First-principles data

LDA gives Cs3TaO8 [I-42m] (-1.5% biaxial strain in the (110) plane) (remark: doubtful) a hole effective mass (harmonic mean over directions) of 3.897 m_0.
GGA-PBE gives Pb$_2$SnTiO$_6$ [P4mm] a hole effective mass (harmonic mean over directions) of 0.665 m_0.
LDA predicts that CsKMgSe$_2$ [P-4m2] (at p = 3 GPa) (remark: doubtful) has a hole effective mass (harmonic mean over directions) of 1.114 m_0.
rev-vdW-DF2 predicts that Zn$_2$PbTe$_3$ [P3m1] has a hole effective mass (harmonic mean over directions) of 0.419 m_0.
optB88-vdW predicts that PbGeS$_2$ [Pmc2$_1$] (-0.5% uniaxial strain parallel to [100]) has a hole effective mass (harmonic mean over directions) of 0.639 m_0, a strain-induced change in total energy of 0.090 meV atom⁻¹ and a longitudinal stress in uniaxial tension (+) or compression (−) of -0.229 GPa.
GGA-PBEsol gives ScGa$_2$AlN$_4$ [P-42m] a hole effective mass (harmonic mean over directions) of 1.618 m_0, a shear modulus (VRH average) of 74.30 GPa, a Hill Young's modulus E$_H$ of 195.4 GPa, an elastic stiffness coefficient c$_{11}$ of 238.0 GPa and an elastic stiffness coefficient c$_{12}$ of 149.8 GPa.
GGA-PBE predicts that YBiAl$_2$O$_6$ [R32] has a hole effective mass (harmonic mean over directions) of 1.292 m_0.
SCAN gives rocksalt calcium monoselenide (+1.5% uniaxial strain parallel to [110]) a hole effective mass (harmonic mean over directions) of 0.431 m_0, a strain-induced change in total energy of 1.685 meV atom⁻¹ and a longitudinal stress in uniaxial tension (+) or compression (−) of 1.384 GPa.
GGA-PBEsol predicts that Ge$_3$Si$_3$N$_8$ [R3] (-0.75% uniaxial strain parallel to [0001]) has a hole effective mass (harmonic mean over directions) of 1.408 m_0, a strain-induced change in total energy of 0.836 meV atom⁻¹ and a longitudinal stress in uniaxial tension (+) or compression (−) of -3.233 GPa.
AM05 gives ScZnGaO4 [R3m] (on the lattice of ScZnInO4) a hole effective mass (harmonic mean over directions) of 0.678 m_0.
GGA-PBE predicts that 15R-zinc(II) sulfide (under biaxial strain of -1% in the (0001) plane) has a hole effective mass (harmonic mean over directions) of 0.422 m_0, a strain-induced change in total energy of 2.087 meV atom⁻¹ and an average in-plane stress (tensile positive) of -1.494 GPa. Experimentally, unstrained ZnS (phase not stated) has a hole mass of 0.58 m_e (300 K, zincblende and wurtzite not distinguished).
GGA-PBEsol predicts that Sr$_4$Hf$_3$O$_{10}$ [I4/mmm] has a hole effective mass (harmonic mean over directions) of 1.374 m_0.
GGA-PBEsol predicts that Na$_5$Cl$_3$Br$_2$ [Immm] (remark: doubtful) has a hole effective mass (harmonic mean over directions) of 1.260 m_0.
LDA gives Sc$_3$In$_2$AlN$_6$ [C2/m] (under biaxial strain of +1.5% in the (001) plane) a hole effective mass (harmonic mean over directions) of 0.617 m_0.
rVV10+U gives Sr$_2$SnMnO$_6$ [P-3m1] (remark: not the ground state) a hole effective mass (harmonic mean over directions) of 1.747 m_0 and a largest on-site spin moment of 2.984 μB.
GGA-PBEsol predicts that Sn$_4$S$_5$Se$_3$ [Cm] (under biaxial strain of -2.4% in the (001) plane) (remark: doubtful: the gap is so narrow that the bands may be inverted) has a hole effective mass (harmonic mean over directions) of 0.626 m_0.